Compound & Case & Functional & Remark & Result \\
\hline
Si substituting for Co at the coincidence interface of B20 CoSi(001) with TiN(001) & one antisite atom per 0.77 nm², matched at 4:9 surface cells, rotated by 0°, TiN strained by -2.4% and -2.4% & RPBE & not checked against measurements; an idealized interface, with no sites tried inside the TiN; the interface was relaxed in a higher electronic state & energy of the solute at its most stable segregation site minus that on a substitutional site in bulk CoSi -1.99 eV \\
aluminum substituting for silicon at the B20 CoSi(001)–O-terminated α-quartz SiO2(0001) coincidence interface & one solute atom per 1.54 nm², matched at 8:7 surface cells, rotated by 0°, SiO2 strained by 2.9% and 1.8% & RPBE & not checked against measurements; an idealized interface, with no sites tried inside the SiO2; the partner has distorted; the host has moments that may be an artifact; the interface was relaxed in a higher electronic state & energy of the solute at its most stable segregation site minus that on a substitutional site in bulk CoSi -0.90 eV \\
Co substituting for Si at the coincidence interface of B20 CoSi(001) with Ta-terminated WC-type TaN(0001) & substituting on the most open Si site, one antisite atom per 1.54 nm², matched at 8:21 surface cells, rotated by 0°, TaN strained by -0.5% and -1.5% & r2SCAN meta-GGA & not checked against measurements; an idealized interface, with no sites tried inside the TaN; the host has moments that may be an artifact; the interface was relaxed in a higher electronic state & energy of the segregated solute minus that of the solute on a substitutional site in bulk CoSi -1.09 eV \\
S substituting for Si at the coincidence interface of B20 CoSi(001) with two sheets of graphene & one solute atom per 0.77 nm², matched at 4:15 surface cells, rotated by 15°, graphene strained by 0.8% and -3% & RPBE+D4 & not checked against measurements; an idealized interface, with no sites tried inside the graphene; the interface was relaxed in a higher electronic state & energy of the solute at its most stable segregation site minus that on a substitutional site in bulk CoSi -2.25 eV \\
Si substituting for Co at the coincidence interface of B20 CoSi(001) with Ru(0001) & substituting on the most compressed Co site, one antisite atom per 0.96 nm², matched at 5:15 surface cells, rotated by 11.6°, Ru strained by 2.5% and -1.4% & r2SCAN meta-GGA & not checked against measurements; an idealized interface, with no sites tried inside the Ru; the host has moments that may be an artifact; the interface was relaxed in a higher electronic state & energy of the segregated solute minus that of the solute on a substitutional site in bulk CoSi -0.79 eV \\
Si substituting for Co at the coincidence interface of B20 CoSi(001) with bcc Ta(110) & substituting on the most compressed Co site, one antisite atom per 1.15 nm², matched at 6:15 surface cells, rotated by 1°, Ta strained by 2.7% and -3.2% & r2SCAN meta-GGA & not checked against measurements; an idealized interface, with no sites tried inside the Ta; the host has moments that may be an artifact; the interface was relaxed in a higher electronic state & energy of the segregated solute minus that of the solute on a substitutional site in bulk CoSi -0.65 eV \\
Co substituting for Si at the coincidence interface of B20 CoSi(001) with Ti(0001) & substituting on the most compressed Si site, one antisite atom per 1.15 nm², matched at 6:15 surface cells, rotated by 0°, Ti strained by 3.4% and -0.5% & r2SCAN meta-GGA & not checked against measurements; an idealized interface, with no sites tried inside the Ti; the partner has distorted; a lower structure may exist; the host has moments that may be an artifact; the interface was relaxed in a higher electronic state & energy of the segregated solute minus that of the solute on a substitutional site in bulk CoSi -0.21 eV \\